gas-phase reaction P(CH3)3 → P(CH3)2 + CH3
functional: r2SCAN-D4//PBE0-D3(BJ)
ΔH_298K of reaction: 281.7 kJ/mol

gas-phase reaction Al(C2H5)2(CH3) → AlH(C2H5)(CH3) + C2H4
functional: optB88-vdW//PBE0-D3(BJ)
remark: the same calculation in ωB97M-V missed its lab check
ΔH_298K of reaction: 110.4 kJ/mol

gas-phase ligand exchange MoH2Cp2 + SiH2I2 → MoHCp2I + SiH3I
functional: r2SCAN-D4//ωB97X-D3(BJ)
remark: not checked against measurements
298 K reaction enthalpy: -5.4 kJ/mol

gas-phase reaction NH3 + cyclo[OSiH2OSiH2OSiH2OSiH2] → NH2SiH2OSiH2OSiH2OSiH2OH, second reactant: a molecular model of a siloxane ring of four Si; surface modeled: silica
functional: ωB97M-V//ωB97X-D3(BJ)
remark: not checked against measurements
298 K reaction enthalpy: 37.0 kJ/mol
Gibbs free energy of reaction at 100 °C and 1 bar: 84.2 kJ/mol
Gibbs free energy of reaction at 200 °C and 1 bar: 96.6 kJ/mol
Gibbs free energy of reaction at 300 °C and 1 bar: 108.6 kJ/mol
Gibbs free energy of reaction at 400 °C and 1 bar: 120.3 kJ/mol

gas-phase reaction HN(CH3)2 → CH3NCH2 + H2
functional: r2SCAN-D4//PBE0-D3(BJ)
remark: not checked against measurements
ΔH_298K of reaction: 101.9 kJ/mol

the gas-phase protolysis RhCl3 + CH3OH → Rh(CH3O)Cl2 + HCl
functional: ωB97M-V//ωB97X-D3(BJ)
remark: this method missed its lab check on transition metals' reaction enthalpies; a ground state's spin is unsure
298 K reaction enthalpy: 16.9 kJ/mol
Gibbs free energy of reaction at 100 °C and 1 bar: 22.5 kJ/mol
Gibbs free energy of reaction at 200 °C and 1 bar: 24.1 kJ/mol
Gibbs free energy of reaction at 300 °C and 1 bar: 25.6 kJ/mol
Gibbs free energy of reaction at 400 °C and 1 bar: 27.1 kJ/mol

gas-phase reaction ZnBr2 + H2S → ZnBr(SH) + HBr
functional: CCSD(T)//PBE0-D3(BJ)
remark: not checked against measurements
ΔH_298K for the reaction: 45.9 kJ/mol

gas-phase insertion reaction of SiF$_2$ with SnCl$_4$ giving Sn(SiClF$_2$)Cl$_3$
functional: PW6B95-D3(BJ)//ωB97X-D3(BJ)
298 K reaction enthalpy: -171.0 kJ/mol

gas-phase reaction InH2(NH2) → InH + NH3
functional: r2SCAN-D4//PBE0-D3(BJ)
remark: not checked against measurements
ΔH_298K for the reaction: 32.8 kJ/mol

the gas-phase silylation MoO2Br2 + SiH2Cl2 → MoO2(SiHCl2)Br + HBr
functional: PW6B95-D3(BJ)//ωB97X-D3(BJ)
remark: not checked against measurements; a species has a lower, rearranged form
298 K reaction enthalpy: 118.3 kJ/mol

gas-phase reaction MoCl4(PMe3)2 + H2 → MoHCl3(PMe3)2 + HCl
functional: r2SCAN-D4//PBE0-D3(BJ)
remark: not checked against measurements
ΔH_298K for the reaction: 93.8 kJ/mol

gas-phase reaction CH3C(O)OH + SiF(OSiH3)3 → HF + Si(OSiH3)3(OC(O)(CH3)), second reactant: a molecular model of a fluoride; surface modeled: silica
functional: r2SCAN-D4//ωB97X-D3(BJ)
remark: not checked against measurements
298 K reaction enthalpy: 40.7 kJ/mol